DFT results

Task: estimate the r²SCAN+rVV10 result for a T-phase (P42/nmc) ZrO$_{2}$ (110) film with 8 layers of metal ions and vacuum on both sides (hkl in the 3.6 × 3.6 × 5.2 Å cell setting, O → 2 F substitution at a coverage of 2 per 26 Å² on each surface) (remark: not checked against measurements; it may have no barrier to the lower form; only metastable).
Answer: magnitude of the in-plane cation–anion polar displacement at the film center 0.021 angstrom and abs. OOP polar displacement, cations vs. anions, film center 0.000 angstrom

Task: estimate the r²SCAN+rVV10 result for a T-phase (P42/nmc) HfO$_{2}$ (100) film with 8 layers of metal ions and vacuum on both sides (indices for (a, b, c) = (3.6, 3.6, 5.2) Å, 2 H$_{2}$O(ads) per 37 Å² on each side) (remark: not checked against measurements).
Answer: magnitude of the in-plane cation–anion polar displacement at the film center 0.030 angstrom and abs. OOP polar displacement, cations vs. anions, film center 0.000 angstrom

Task: estimate the r²SCAN+rVV10 result for a free-standing (101) film of 5 cation layers cut from tetragonal (P42/nmc) Hf0.5Zr0.5O2 (indexed on a 3.6 × 3.6 × 5.2 Å cell, Hf and Zr in alternate planes, with 5 H2O taken up on each face per 45 Å² cell) (remark: not checked against measurements).
Answer: magnitude of the in-plane cation–anion polar displacement at the film center 0.030 angstrom and abs. OOP polar displacement, cations vs. anions, film center 0.007 angstrom